Simulation summary

Q: What does r2SCAN+rVV10 give for Ti_i in h-BN (remark: the spin is unsure; a lower state may be missing)?
A: The number of unpaired electrons per defect of charge +2 is 2, the number of unpaired electrons per defect of charge +1 is 3, the number of unpaired electrons per defect of charge 0 is 2, the number of unpaired electrons per defect of charge -1 is 1, the Ti site-projected magnetic moment inside the PAW augmentation sphere, defect charge +2 is 1.50 μ_B and the Ti site-projected magnetic moment inside the PAW augmentation sphere, defect charge +1 is 1.98 μ_B.

Q: What does r2SCAN give for Na_B in zinc-blende BP (F-43m)?
A: The number of unpaired electrons per defect of charge +2 is 0.0, the number of unpaired electrons per defect of charge +1 is 1, the number of unpaired electrons per defect of charge 0 is 0.0, the number of unpaired electrons per defect of charge -1 is 1, the number of unpaired electrons per defect of charge -2 is 0.0 and the Na site-projected magnetic moment inside the PAW augmentation sphere, defect charge +1 is 0.01 μ_B.

Task: estimate the r2SCAN result for O_N in ordered In0.125Al0.875N (Cm) (chemically ordered alloy, 4b position with a first shell of 3 Al and 1 In at a mean radius of 1.92 Å).
Answer: number of unpaired electrons per defect of charge +1 0.0 and number of unpaired electrons per defect of charge 0 1

Task: estimate the r2SCAN result for Li_Si in ordered Ge0.25Si0.75 (P-4m2) (ordered alloy, Wyckoff position 2g with 2 Si and 2 Ge neighbors at an average distance of 2.38 Å) (remark: the spin is unsure).
Answer: number of unpaired electrons per defect of charge 0 1, number of unpaired electrons per defect of charge -2 1, Li site-projected magnetic moment inside the PAW augmentation sphere, defect charge 0 0.05 μ_B and Li site-projected magnetic moment inside the PAW augmentation sphere, defect charge -2 0.03 μ_B

Q: What does r2SCAN give for interstitial Cr in Pb2ZrTiO6 (R3m) (remark: a lower state may be missing)?
A: The number of unpaired electrons per defect of charge +6 is 0.0, the number of unpaired electrons per defect of charge +5 is 1, the number of unpaired electrons per defect of charge +4 is 2, the number of unpaired electrons per defect of charge +3 is 3, the number of unpaired electrons per defect of charge +2 is 4 and the Cr site-projected magnetic moment inside the PAW augmentation sphere, defect charge +5 is 1.03 μ_B.

Q: What does r2SCAN give for Ni_Si in 3C-SiC (F-43m)?
A: The number of unpaired electrons per defect of charge +2 is 0.0, the number of unpaired electrons per defect of charge +1 is 1, the number of unpaired electrons per defect of charge 0 is 2, the number of unpaired electrons per defect of charge -1 is 3, the Ni site-projected magnetic moment inside the PAW augmentation sphere, defect charge +1 is 0.49 μ_B and the Ni site-projected magnetic moment inside the PAW augmentation sphere, defect charge 0 is 1.03 μ_B.